Computed values

When trigonal Li2N2Zr (P-3m1, trigonal) (uniaxial strain ε = -1% along [11-20]) is calculated with GGA-PBEsol, the strain energy E_s is 1.091 meV atom⁻¹ and the uniaxial stress (+ tensile, − compressive) is -3.454 GPa.
We ran DFT-LDA on LiBaF3 (Pm-3m) (+1% uniaxial strain along [001]) and found that its strain energy E_s is 0.558 meV atom⁻¹ and its uniaxial stress (+ tensile, − compressive) is 1.484 GPa.
We ran GGA-PBEsol on antifluorite Li2Se (uniaxial strain ε = -1% along [111]) and found that its strain energy E_s is 0.365 meV atom⁻¹ and its uniaxial stress (+ tensile, − compressive) is -0.684 GPa.
When T2-Al2C2Mg (P-3m1, trigonal) (uniaxial strain ε = -2% along [11-20]) is calculated with GGA-PBEsol, the strain energy E_s is 3.758 meV atom⁻¹ and the uniaxial stress (+ tensile, − compressive) is -5.318 GPa.
When cubic F6NaSb (Fm-3m, cubic) (uniaxial strain ε = -1.5% along [111]) is calculated with DFT-LDA, the strain energy E_s is 0.149 meV atom⁻¹ and the uniaxial stress (+ tensile, − compressive) is -0.156 GPa.
When NiSi3P4 (I-42m) (-4.5% biaxial strain in the (001) plane, other dimensions held) is calculated with DFT-LDA, the strain energy E_s is 63.53 meV atom⁻¹ and the mean in-plane stress (negative in compression) is -14.85 GPa.
We ran PET-OMAD-S (machine-learned potential) on rock-salt BaS (Fm-3m) (-0.5% biaxial strain in the (001) plane) and found that its strain energy E_s is 0.555 meV atom⁻¹ and its mean in-plane stress (negative in compression) is -0.567 GPa.
We ran MACE-MPA-0 (machine-learned potential) on Ge (-0.75% (001) biaxial strain) and found that its strain energy E_s is 0.971 meV atom⁻¹ and its mean in-plane stress (negative in compression) is -0.890 GPa.
When cubic Li3Sb (-0.8% (001) biaxial strain) is calculated with CHGNet 0.3.0 (machine-learned potential), the strain energy E_s is -0.254 meV atom⁻¹ and the mean in-plane stress (negative in compression) is 0.245 GPa.
When tetragonal PtS (P4_2/mmc, tetragonal) (uniaxial strain ε = -2.25% along [001]) is calculated with DFT-LDA, the strain energy E_s is 5.821 meV atom⁻¹ and the uniaxial stress (+ tensile, − compressive) is -4.553 GPa.
We ran MEAM (force field) on Cu3Au-type Cu3Pd (-0.8% (001) biaxial strain) and found that its strain energy E_s is 0.672 meV atom⁻¹ and its mean in-plane stress (negative in compression) is -1.136 GPa.
We ran SevenNet-l3i5 (machine-learned potential) on Ge3Si (P-4m2) (+3% uniaxial strain along [001]) and found that its strain energy E_s is 4.793 meV atom⁻¹ and its uniaxial stress (+ tensile, − compressive) is 2.280 GPa.
When Ruddlesden-Popper Ba2O4Sn (I4/mmm, tetragonal) (uniaxial strain ε = +1.6% along [001]) is calculated with optB88-vdW, the strain energy E_s is 1.855 meV atom⁻¹ and the uniaxial stress (+ tensile, − compressive) is 2.229 GPa.
We ran GGA-PBEsol on tetragonal C2Ca (I4/mmm, tetragonal) (+0.8% (100) biaxial strain) and found that its strain energy E_s is 0.894 meV atom⁻¹ and its mean in-plane stress (negative in compression) is 1.395 GPa.
When rhombohedral BaO3Ti (R3m, rhombohedral) (uniaxial strain ε = -1.5% along [0001]) is calculated with PET-MAD-S 1.6 (machine-learned potential), the strain energy E_s is 2.136 meV atom⁻¹ and the uniaxial stress (+ tensile, − compressive) is -3.587 GPa.
We ran PET-MAD-S 1.6 (machine-learned potential) on cassiterite (O2Sn) (+0.75% (001) biaxial strain) and found that its strain energy E_s is 1.329 meV atom⁻¹ and its mean in-plane stress (negative in compression) is 2.313 GPa.
We ran GGA-PBEsol on zinc-blende AlP (F-43m) (+1% uniaxial strain along [111]) and found that its strain energy E_s is 0.894 meV atom⁻¹ and its uniaxial stress (+ tensile, − compressive) is 1.446 GPa.
We ran PET-OMat-S (machine-learned potential) on ZnO (F-43m) (+3% biaxial strain in the (111) plane, other dimensions held) and found that its strain energy E_s is 19.74 meV atom⁻¹ and its mean in-plane stress (negative in compression) is 7.980 GPa.
We ran PET-MAD-S 1.6 (machine-learned potential) on rhombohedral AlN2Sc (R3m, rhombohedral) (uniaxial strain ε = +0.8% along [1-100]) and found that its strain energy E_s is 0.544 meV atom⁻¹ and its uniaxial stress (+ tensile, − compressive) is 1.715 GPa.
We ran GGA-PBEsol on tetragonal Si5Sn (I-4m2, tetragonal) (+3% (001) biaxial strain) and found that its strain energy E_s is 16.42 meV atom⁻¹ and its mean in-plane stress (negative in compression) is 3.794 GPa.
We ran PET-OMat-S (machine-learned potential) on hexagonal diamond Si (P6_3/mmc, hexagonal) ((10-10) in-plane biaxial strain of +3%, no out-of-plane cell relaxation) and found that its strain energy E_s is 23.10 meV atom⁻¹ and its mean in-plane stress (negative in compression) is 5.651 GPa.
When delafossite AgInO2 (+1.5% (0001) biaxial strain) is calculated with CHGNet 0.3.0 (machine-learned potential), the strain energy E_s is 3.406 meV atom⁻¹ and the mean in-plane stress (negative in compression) is 2.189 GPa.
When hcp Y (P6_3/mmc, hexagonal) (+0.5% (0001) biaxial strain) is calculated with PET-OMat-S (machine-learned potential), the strain energy E_s is 0.318 meV atom⁻¹ and the mean in-plane stress (negative in compression) is 0.311 GPa.
We ran GFN1-xTB (tight binding) on InP (-0.75% (001) biaxial strain) and found that its strain energy E_s is 0.728 meV atom⁻¹ and its mean in-plane stress (negative in compression) is -0.586 GPa.
We ran PET-MAD-S 1.6 (machine-learned potential) on AsGa ([110], [001] shear strain component = +2.25%) and found that its strain energy E_s is 1.809 meV atom⁻¹ and its τ is 1.145 GPa.
We ran Tersoff (force field) on wurtzite CSi (-0.5% (10-10) biaxial strain) and found that its strain energy E_s is 0.918 meV atom⁻¹ and its mean in-plane stress (negative in compression) is -2.941 GPa.
When alpha-GeTe (R3m, rhombohedral) (-0.75% (0001) biaxial strain) is calculated with rSCAN, the strain energy E_s is 1.015 meV atom⁻¹ and the mean in-plane stress (negative in compression) is -0.708 GPa.
We ran PET-OMat-S (machine-learned potential) on kotulskite (PdTe) (P6_3/mmc, hexagonal) (uniaxial strain ε = -3.6% along [0001]) and found that its strain energy E_s is 8.775 meV atom⁻¹ and its uniaxial stress (+ tensile, − compressive) is -3.690 GPa.
When GaP ((001) in-plane biaxial strain of +1.6%, no out-of-plane cell relaxation) is calculated with GFN1-xTB (tight binding), the strain energy E_s is 5.372 meV atom⁻¹ and the mean in-plane stress (negative in compression) is 2.301 GPa.
When beta-cristobalite O2Si (I-42d, tetragonal) (+3% (001) biaxial strain) is calculated with BKS (force field) (remark: doubtful: it relaxed to a cell whose proportions differ from the given one's by over 8%), the strain energy E_s is 12.67 meV atom⁻¹ and the mean in-plane stress (negative in compression) is 3.970 GPa.
When cubic BN (F-43m, cubic) (-1.5% (001) biaxial strain) is calculated with revTPSS, the strain energy E_s is 7.832 meV atom⁻¹ and the mean in-plane stress (negative in compression) is -13.87 GPa.
We ran PET-MAD-S 1.6 (machine-learned potential) on zinc blende CdS (-2.4% (001) biaxial strain) and found that its strain energy E_s is 3.789 meV atom⁻¹ and its mean in-plane stress (negative in compression) is -1.035 GPa.